Simulation summary

- an O vacancy near the interface of SiO2 on 4H-SiC(1-100), 2.0 Å into the amorphous SiO2 from interface 1, at a site bonded to 2 Si, Fermi level at the VBM of 4H-SiC, against O2 molecules: HSE06 (remark: one site in one model; the carrier is trapped on other atoms nearby; not checked against measurements) formation energy, charge state -1 8.72 eV
- SiHI₂ adsorbate on Si-terminated NiSi₂(111) bearing 6.1 I atoms nm⁻², 1.15 nm² cell: RPBE//rev-vdW-DF2 (remark: the same calculation in rev-vdW-DF2 missed its lab check on clean surfaces) reaction energy to form it from the gases HI, SiH₄ and H₂ 0.13 eV, change in adsorption energy relative to the clean surface (positive = weaker binding) 1.66 eV
- Al(CH3) adsorbed on Al-terminated γ-TiAl(110) precovered with 15.3 Al per nm², 1.37 nm² cell: optB88-vdW//rev-vdW-DF2 (remark: the same calculation in rev-vdW-DF2 missed its lab check on clean surfaces) E_f [reference phases: Al(s), CH₄(g), H₂(g)] -0.27 eV, change in adsorption energy relative to the clean surface (positive = weaker binding) 0.08 eV
- F on O's site in amorphous In-Ga-Zn oxide (In:Ga:Zn = 2:3:1), at an O site originally bonded to Ga at 1.86 Å, Zn at 2.05 Å, In at 2.10 Å, In at 2.30 Å, Fermi level at the conduction band minimum, against ½F2 and ½O2: HISS (remark: a learned potential made the glass; not checked against measurements; one site in one model) formation energy of the defect in the +1 charge state -0.55 eV
- Al(N(CH3)2) adsorbed on Al/Rh-terminated RhAl(110) precovered with 4.0 Cl per nm², 1.01 nm² cell: RPBE//rev-vdW-DF2 (remark: the same calculation in rev-vdW-DF2 missed its lab check on clean surfaces) E_f (vs. Al(s), CH₄(g), NH₃(g), H₂(g)) 0.90 eV, change in adsorption energy relative to the clean surface (positive = weaker binding) 0.14 eV
- Al(N(CH3)2)2 adsorbed on Al-terminated D023-ZrAl3(110): RPBE//rev-vdW-DF2 (remark: the same calculation in rev-vdW-DF2 missed its lab check) E_f (vs. Al(s), CH₄(g), NH₃(g), H₂(g)) 3.12 eV
- near-interfacial oxygen vacancy in the HfSiO₄/Si(001) system, 4.4 Å into the amorphous HfSiO4 from interface 2, the lower (001) face of Si against HfSiO4, at a site bonded to 1 Hf + 2 Si, Fermi level at the VBM of Si, against O2 molecules: HSE06 (remark: one site in one model; includes a wider rearrangement of the stack; not converged with the cell's size; not checked against measurements) formation energy, charge state 0 5.05 eV
- CH₃O(ads) on Ir(211) precovered with cyclopentadienyl (Cp) groups at 1.6 per nm², 1.82 nm² cell: optB88-vdW//rev-vdW-DF2 (remark: the same calculation in rev-vdW-DF2 missed its lab check on clean surfaces) reaction energy to form it from the gases CH₄, H₂O and H₂ 0.30 eV
- CHCHCCHC adsorbed on Mo/Si-terminated tetragonal MoSi2(110): RPBE//rev-vdW-DF2 (remark: the same calculation in rev-vdW-DF2 missed its lab check) formation energy referenced to gas-phase CH₄ and H₂ 7.10 eV
- In_Hf near the a-HfO₂/a-InGa₃Zn₂O₈ interface, 5.7 Å into the amorphous HfO2 from interface 2, at a site bonded to 7 O, Fermi level at the VBM of amorphous InGa3Zn2O8, against tetragonal In and hcp Hf: HISS (remark: one site in one model; includes a wider rearrangement of the stack; a hybrid's energy for a metal is a doubtful reference; not checked against measurements) formation energy, charge state -1 9.36 eV
- near-interface V_Al, SiO₂ on the polar faces of Al₀.₂₅Ga₀.₇₅N, 5.8 Å into the Al0.25Ga0.75N from interface 1, the metal face, (0001), of Al0.25Ga0.75N against SiO2, at a site bonded to 4 N, Fermi level at the VBM of Al0.25Ga0.75N, against fcc Al: r²SCAN (remark: one site in one model; not converged with the cell's size; an unsure charge correction; not checked against measurements) formation energy, charge state -3 13.65 eV
- CHOH on Rh(211) with 5.6 preadsorbed Cl atoms per nm², 1.07 nm² cell: RPBE//rev-vdW-DF2 (remark: the same calculation in rev-vdW-DF2 missed its lab check on clean surfaces) reaction energy to form it from the gases CH₄, H₂O and H₂ 2.06 eV
- self-trapped holes (a peroxide at charge +2) in amorphous Ga-Zn oxide (Ga:Zn = 1:2), on atoms within a few Å of an O site at the top of the valence band, originally bonded to Zn at 1.94 Å, Zn at 1.95 Å, Zn at 1.99 Å, Zn at 2.04 Å, Fermi level at the conduction band minimum, against the perfect film: HSE06 (remark: a learned potential made the glass; not checked against measurements, and a related check on crystals missed; a single hole may be bound too weakly; one site in one model) formation energy of the defect in the +1 charge state 2.55 eV
- interstitial O near the interface of monoclinic HfO2(001) on amorphous SiO2, 6.3 Å into the monoclinic HfO2 from interface 1, bonded to 3 Hf + 1 O at charge +2, bonded to 3 Hf at charge -2, Fermi level at the VBM of monoclinic HfO2, against O2 molecules: HSE06 (remark: one site in one model; not checked against measurements) formation energy, charge state +2 -1.10 eV, formation energy, charge state +1 0.66 eV, formation energy, charge state 0 1.80 eV, formation energy, charge state -1 4.40 eV
- interstitial O near the interface of amorphous Al2O3 on amorphous In3GaZn2O8, 0.3 Å into the amorphous Al2O3 from interface 1, bonded to 3 Al at charge 0, bonded to 3 Al + 1 In at charge -2, Fermi level at the VBM of amorphous In3GaZn2O8, against O2 molecules: HISS (remark: one site in one model; the defect moves or rebonds away from this site; its depth differs with its charge; not checked against measurements) formation energy, charge state -1 4.05 eV
- interstitial oxygen near the interface between amorphous Al₂O₃ and the underlying amorphous SiO₂, 0.5 Å into the amorphous Al2O3 from interface 2, bonded to 1 O + 1 Si at charge +1, bonded to 1 Al + 1 Si at charge -2, Fermi level at the VBM of amorphous Al2O3, against O2 molecules: HISS (remark: one site in one model; not checked against measurements) formation energy, charge state 0 1.30 eV
- interstitial H atom near the interface of a SiO₂ layer on Si(111), 0.8 Å into the amorphous SiO2 from interface 2, bonded to 1 O at charge +1, bonded to 1 Si at charge -1, Fermi level at the VBM of Si, against H2 molecules: r²SCAN (remark: one site in one model; not checked against measurements) formation energy, charge state +1 0.85 eV, formation energy, charge state -1 1.73 eV
- interstitial O near the SiO₂/Si₀.₇₅Ge₀.₂₅(001) interface, with the Si₀.₇₅Ge₀.₂₅ strained to Si, 3.7 Å into the amorphous SiO2 from interface 2, bonded to 1 O + 1 Si at charge 0, bonded to 2 Si at charge -2, Fermi level at the VBM of Si0.75Ge0.25, against O2 molecules: HISS (remark: one site in one model; not checked against measurements) formation energy, charge state 0 1.47 eV
- F-for-O substitution in amorphous In-Ga oxide with 3 In to every 1 Ga, at an O site originally bonded to Ga at 1.91 Å, In at 2.20 Å, In at 2.21 Å, In at 2.33 Å, Fermi level at the conduction band minimum, against ½F2 and ½O2: HISS (remark: a learned potential made the glass; not checked against measurements; one site in one model; includes a lasting rearrangement of the glass) formation energy of the defect in the +1 charge state -0.43 eV
- CHC(O)CCHCHC adsorbed on Pt(111): rev-vdW-DF2 (remark: this method missed its lab check) reaction energy to form it from the gases CH₄, H₂O and H₂ 7.26 eV
- adsorbed CoCl on CoSi(100) (mixed Co/Si termination, N(CH₃)₂ precoverage 3.4 nm⁻²), 1.17 nm² cell: r2SCAN+rVV10//rev-vdW-DF2 (remark: the same calculation in rev-vdW-DF2 missed its lab check on clean surfaces; the slab's lower magnetic state isn't used) E_f [reference phases: Co(s), HCl(g), H₂(g)] -1.13 eV
- an O vacancy in amorphous In-Sn oxide (In:Sn = 9:1), mean over 6 sites with 4 In around the O site, Fermi level at the conduction band minimum, against ½O2: HSE06 (remark: a learned potential made the glass; not checked against measurements; some of its traps are shallow in r2SCAN, and may ionise in a larger cell; at some sites another trap is over 1 eV lower) formation energy of the defect in the 0 charge state 3.34 eV
- OH on PF₃-precovered Mo(110) (3.6 PF₃/nm²), 1.12 nm² cell: rev-vdW-DF2 (remark: this method missed its lab check on clean surfaces) formation energy referenced to gas-phase H₂O and H₂ -1.58 eV, change in adsorption energy relative to the clean surface (positive = weaker binding) -0.17 eV
- substitutional fluorine impurity (F_O) in amorphous In-Ga-Zn-O of composition In:Ga:Zn = 1:4:1, mean over sites, Fermi level at the conduction band minimum, against ½F2 and ½O2: DD-PBE0 (remark: a learned potential made the glass; not checked against measurements; some of its traps are shallow in r2SCAN, and may ionise in a larger cell) formation energy of the defect in the -1 charge state 0.05 eV
- a Ga vacancy near the interface of Al2O3 on As-terminated In0.5Ga0.5As(001), 8.3 Å into the In0.5Ga0.5As from interface 1, the upper As-terminated (001) face of In0.5Ga0.5As against Al2O3, at a site bonded to 4 As, Fermi level at the VBM of In0.5Ga0.5As, against α-Ga: HSE06 (remark: one site in one model; not converged with the cell's size; a broken-symmetry spin state; a hybrid's energy for a metal is a doubtful reference; not checked against measurements) formation energy, charge state -1 4.17 eV
- Co(CO)(NO) adsorbed on Al/Co-terminated CoAl(110) precovered with 11.0 O per nm², 0.91 nm² cell: optB88-vdW//rev-vdW-DF2 (remark: the same calculation in rev-vdW-DF2 missed its lab check on clean surfaces; the surface itself rearranges) formation energy relative to Co(s), CH₄(g), H₂O(g), NH₃(g) and H₂(g) 3.66 eV
- O_i in a-In-Ga-O (In:Ga = 1:5), at a site where it rests at charge 0 as a peroxide ion, with O bonded to Ga at 2.00 Å, Ga at 2.09 Å, and O bonded to Ga at 1.87 Å, Ga at 1.99 Å, Fermi level at the conduction band minimum, against ½O2: HSE06 (remark: a learned potential made the glass; not checked against measurements, and a related check on crystals missed; one site in one model; includes a lasting rearrangement of the glass) formation energy of the defect in the 0 charge state 1.13 eV
- interstitial germanium near the interface of a HfO₂/SiO₂ stack on Si₀.₇₅Ge₀.₂₅(001) strained to the Si lattice, 1.4 Å into the amorphous SiO2 from interface 4, the lower (001) face of Si0.75Ge0.25 against SiO2, bonded to 3 O at charge +2, bonded to 1 H + 1 O + 2 Si at charge 0, Fermi level at the VBM of Si0.75Ge0.25, against Ge: HSE06 (remark: one site in one model; not checked against measurements) formation energy, charge state +2 2.46 eV
- Al(N(CH3)2)(hfac) adsorbed on Al/Cu-terminated η2-CuAl(001) (axes b < c < a), hfac: hexafluoroacetylacetonate: optB88-vdW//rev-vdW-DF2 (remark: the same calculation in rev-vdW-DF2 missed its lab check) E_f vs. Al(s), CH₄(g), NH₃(g), H₂O(g), HF(g) and H₂(g) 5.78 eV
- atomic N adsorbed on Ru/Si-terminated CsCl-type RuSi(110) precovered with 14.4 Si per nm², 0.97 nm² cell: r2SCAN+rVV10//rev-vdW-DF2 (remark: the same calculation in rev-vdW-DF2 missed its lab check on clean surfaces; the surface itself rearranges) formation energy referenced to gas-phase NH₃ and H₂ -0.13 eV, change in adsorption energy relative to the clean surface (positive = weaker binding) -0.96 eV
- adsorbed CoH(PF₃)₃ on Co/Si-terminated CoSi₂(110): r2SCAN+rVV10//rev-vdW-DF2 (remark: the same calculation in rev-vdW-DF2 missed its lab check) E_f (vs. Co(s), HF(g), PH₃(g), H₂(g)) -8.66 eV
- CH2C(CH2)N adsorbed on Al-terminated NiAl(100): r2SCAN+rVV10//rev-vdW-DF2 (remark: the same calculation in rev-vdW-DF2 missed its lab check) reaction energy to form it from the gases CH₄, NH₃ and H₂ 0.94 eV